Simulation summary

Q: What does DFT-PBEsol give for a phosphorus substitutional on carbon (site 2 of 2) in Ge5C3 [Pmm2, orthorhombic] (16.7% P)?
A: The D(E) averaged from about 0.4 eV below to about 0.4 eV above E_F is 0.164 states/eV per atom.

Task: estimate the LAK result for a carbon substitutional on nitrogen (next to 2 Nb and 4 Ta) in TaNbN2 [Pmm2, orthorhombic] (25% C).
Answer: D(E) averaged from about 0.4 eV below to about 0.4 eV above E_F 0.332 states/eV per atom

Task: estimate the DFT-PBEsol result for AuSn2In2 [C222, orthorhombic].
Answer: D(E) averaged from about 0.4 eV below to about 0.4 eV above E_F 0.398 states/eV per atom

Q: What does DFT-PBEsol give for Hg substituting for Cd in Ag5CdSn2 [Pmm2] (1 in 4)?
A: The D(E) averaged from about 0.4 eV below to about 0.4 eV above E_F is 0.277 states/eV per atom.

Task: estimate the r2SCAN+D3(BJ) result for Mg2SnCdSe4 [P4/mmm, tetragonal].
Answer: D(E) averaged from about 0.4 eV below to about 0.4 eV above E_F 0.077 states/eV per atom

Q: What does DFT (LDA) give for the neutral copper interstitial in RbTiPBr2 [P-6m2, hexagonal] (35-atom cell)?
A: The D(E) averaged from about 0.4 eV below to about 0.4 eV above E_F is 0.322 states/eV per atom.

Q: What does DFT-PBEsol give for CoFe [Cmmm, orthorhombic]?
A: The D(E) averaged from about 0.4 eV below to about 0.4 eV above E_F is 0.916 states/eV per atom, the spin polarisation in the vicinity of the Fermi level is -60.07 % and the highest spin magnetic moment among all atomic sites is 2.586 μB.
As measured, CoFe (Pm-3m) has an ordered moment of 2.9 μB (for Fe, ordered alloy, neutron diffraction and magnetometer).

Task: estimate the MS2 result for CaZn3Cu2 [Cmmm, orthorhombic].
Answer: D(E) averaged from about 0.4 eV below to about 0.4 eV above E_F 0.382 states/eV per atom

Q: What does DFT-PBE give for TaInS2 [P3m1, trigonal]?
A: The D(E) averaged from about 0.4 eV below to about 0.4 eV above E_F is 0.348 states/eV per atom.

Task: estimate the DFT (LDA) result for the (11-20) facet of MnTe [P6_3/mmc, hexagonal] (6.1 Å film).
Answer: D(E) averaged from about 0.4 eV below to about 0.4 eV above E_F 1.223 states/eV per atom, spin polarisation in the vicinity of the Fermi level -44.23 % and highest spin magnetic moment among all atomic sites 2.609 μB

Task: estimate the DFT (LDA) result for Lu2AlGaB8 [Amm2, orthorhombic] (remark: doubtful).
Answer: D(E) averaged from about 0.4 eV below to about 0.4 eV above E_F 0.124 states/eV per atom

Task: estimate the DFT-r2SCAN result for NiCuZn2 [Pmmm, orthorhombic].
Answer: D(E) averaged from about 0.4 eV below to about 0.4 eV above E_F 0.359 states/eV per atom

Q: What does DFT-PBE give for CaLa3Sn2 [P-3m1]?
A: The D(E) averaged from about 0.4 eV below to about 0.4 eV above E_F is 1.093 states/eV per atom.

Task: estimate the r2SCAN+D3(BJ) result for vulcanite CuTe [Pmmn].
Answer: D(E) averaged from about 0.4 eV below to about 0.4 eV above E_F 0.376 states/eV per atom

Task: estimate the DFT (LDA) result for a niobium substitutional on zirconium in ZrCo2 [Fd-3m, cubic] (1 in 8).
Answer: D(E) averaged from about 0.4 eV below to about 0.4 eV above E_F 1.216 states/eV per atom

Q: What does revPBE give for a rhenium substitutional on molybdenum in MoRu2Al [Fm-3m, cubic] (1 in 8) (remark: doubtful)?
A: The D(E) averaged from about 0.4 eV below to about 0.4 eV above E_F is 0.807 states/eV per atom.

Q: What does DFT-PBE give for L12 PdAu3?
A: The D(E) averaged from about 0.4 eV below to about 0.4 eV above E_F is 0.392 states/eV per atom.

Task: estimate the DFT-r2SCAN result for an arsenic substitutional on sulfur (site 5 of 6) in WTiMoS6 [P3m1, trigonal] (16.7% As).
Answer: D(E) averaged from about 0.4 eV below to about 0.4 eV above E_F 0.472 states/eV per atom

Q: What does DFT (LDA) give for VSn3S8 [P-3m1, trigonal]?
A: The D(E) averaged from about 0.4 eV below to about 0.4 eV above E_F is 0.422 states/eV per atom, the spin polarisation in the vicinity of the Fermi level is 49.65 % and the highest spin magnetic moment among all atomic sites is 1.205 μB.

Task: estimate the PBE+D3(BJ) result for a neutral tellurium vacancy (site 4 of 6) in BiSb3Te6 [Cm, monoclinic] (30-atom cell) (remark: doubtful: the average over energy may be far from the value at the Fermi level itself, and can even change the other way).
Answer: D(E) averaged from about 0.4 eV below to about 0.4 eV above E_F 0.265 states/eV per atom

Task: estimate the DFT-PBEsol result for a neutral cobalt vacancy in RuCoSi2 [P2_1, monoclinic] (32-atom cell).
Answer: D(E) averaged from about 0.4 eV below to about 0.4 eV above E_F 0.531 states/eV per atom, spin polarisation in the vicinity of the Fermi level -7.79 % and highest spin magnetic moment among all atomic sites 0.587 μB

Task: estimate the LAK result for Si7C [P-43m].
Answer: D(E) averaged from about 0.4 eV below to about 0.4 eV above E_F 0.024 states/eV per atom

Task: estimate the DFT-r2SCAN result for neutral aluminum on the rhodium site in RhCoAl2 [P4/mmm, tetragonal] (32-atom cell).
Answer: D(E) averaged from about 0.4 eV below to about 0.4 eV above E_F 0.285 states/eV per atom, spin polarisation in the vicinity of the Fermi level 32.06 %, net spin magnetic moment per cell 4.569 μB and highest spin magnetic moment among all atomic sites 0.795 μB

Q: What does DFT-r2SCAN give for a neutral aluminum vacancy in V2AlC MAX phase (32-atom cell)?
A: The D(E) averaged from about 0.4 eV below to about 0.4 eV above E_F is 0.602 states/eV per atom.